[r2SCAN ΔSCF on HSE06 geometries] SiO2 on (111) silicon, Si atom (bonded to 4 Si at 2.36 to 2.42 Å; 2.4 Å from the defect's centre; 1.5 Å into the Si from the interface) at a Si vacancy (charge -1; spin moment 1 μB; 0.9 Å into the Si from the interface) in a stack (remark: atoms' shifts narrowly missed their lab check; one small model of the interface; the mean of any spin-split line; the carrier is trapped on other atoms nearby; the frozen core made Si's shifts 12% too large in test molecules): core-level Si 2p binding-energy shift (relative to the mean line inside the Si without the defect) = -0.51 eV